formula; symmetry; system; functional; remark; result
melt-quenched amorphous InGaZnO4 (quench rate 3 K/ps); -; "Ga atom (bonded to 4 O; 3.42 Å from the defect) at an O vacancy (charge 0; the missing O was bonded to 2 In and 2 Zn; nearest metals In at 1.9 Å, In at 1.9 Å, Zn at 2.2 Å, Zn at 2.3 Å and Ga at 3.4 Å)"; LAK on r2SCAN geometries; "such values missed their lab check; a learned potential made the glass"; quadrupole coupling C_Q of ⁷¹Ga -15.9 MHz
HfO4Zr; Pc, monoclinic; N_O–F_O complex, polar orthorhombic phase, Hf and Zr in alternate (001) planes, charge +1, spin 1/2, on the O site with 1 Hf and 2 Zr at a mean 2.11 Å and the O site with 2 Hf and 1 Zr at a mean 2.11 Å, about C1 symmetry, nucleus: Hf with 5 O at 2.04 to 2.20 Å, 1 N at 2.17 Å and 1 F at 2.31 Å, 2.17 Å from the atom with the most spin; r2SCAN on HSE06 geometries; "this charge is never the stable one; the isotropic part lacks core polarization"; "isotropic ¹⁷⁷Hf hyperfine coupling a -19.5 MHz; axial ¹⁷⁷Hf hyperfine coupling b (A∥ = a + 2b) -0.79 MHz"